DFT results

1. ordered AlSb0.125As0.875 [F-43m, No. 216], cobalt at an interstitial site, alloy with ordered site occupancies: DFT-HSE06 (remark: this charge state isn't settled) nearest-neighbor Co-Al distance (charge state +1) 2.55 Å